orthorhombic GeSe, Mg at an interstitial site (Mg_i) | r2SCAN+rVV10 (remark: this charge state isn't settled) | shortest Mg–Se separation, defect charge +2: 2.52 angstrom